1. wurtzite-kesterite ZnAg2SiS4 (010): the study of adsorption in HSE06+D4 (starting from r2SCAN's structures) HSE06-D4 adsorption energy of CO -0.29 eV